Computed values

Within r2SCAN, Hg2ZnSe2Te in I-4m2 is found to have a lattice constant a of 4.325 Å, a lattice constant c of 18.54 Å, a density of 7.201 g/cm³, a mean distance to the nearest neighbour of 2.614 Å and a mean distance from Zn to its 4 nearest neighbours of 2.503 Å. Within PBEsol, AuAg2In in F222 is found to have a volume of 17.8 Å³/atom. Ti2TaNbCu8 in C2/m (+1% biaxial strain in the (010) plane) was studied in PBEsol, where its lowest optical phonon at the zone centre (negative if imaginary) equals 82.13 cm⁻¹. MgZrRh in P4/nmm was studied in PET-OMat-S (machine-learned potential), where its bulk modulus equals 83 GPa. Within r2SCAN, W2IrCo in P4/mmm (on the lattice of W2IrRh) is found to have a density of states within about 0.2 eV of the Fermi level of 0.570 states/eV per atom, a mean Fermi velocity of 5.264 10⁵ m/s, a Drude plasma energy (mean over directions) of 6.021 eV, a Drude plasma energy (in the basal plane) of 6.526 eV, a Drude plasma energy (along c) of 4.857 eV and a resistivity times mean free path, ρλ (mean over directions) of 9.008 10⁻¹⁶ Ω m². Within AM05, Zr2MoC2N in P-3m1 is found to have a calculated band gap of 0.00 eV. Within PBEsol, ZrRh2Ni in P4/mmm is found to have an elastic constant C13 of 175.1 GPa, an elastic constant C33 of 324.2 GPa, an elastic constant C44 of 131.4 GPa, a Poisson's ratio (Hill average) of 0.290, a longitudinal speed of sound in a polycrystal of 5.929 km/s and a transverse speed of sound in a polycrystal of 3.225 km/s. Mg2SiTeSe3 in Cm was studied in PBEsol, where its volume equals 28.2 Å³/atom.